Crystal; System; Method; Remark; C_Q (e²qQ/h) of ⁷¹Ga [MHz]
melt-quenched amorphous InGaZnO₄ (quench rate 3 K/ps); "Ga atom (bonded to 4 O; 3.60 Å from the defect) at an O vacancy holding one H (charge -1; as H on metal; the missing O was bonded to 1 In and 2 Ga; nearest metals Ga at 1.6 Å, In at 1.6 Å, Ga at 2.2 Å, In at 3.1 Å and Ga at 3.6 Å)"; LAK on r2SCAN geometries; "such values missed their lab check; a learned potential made the glass; metals trap two of the electrons, and in HSE06 such forms are almost never as stable as charge +1"; 10.7